Calculated properties

Q: What does r2SCAN give for Sc5In2N7 (space group C2/m) (C2/m order with 33% unlike pairs)?
A: The total energy with respect to the C2/m configuration with 38% unlike-atom pairs is -0.106 meV per atom.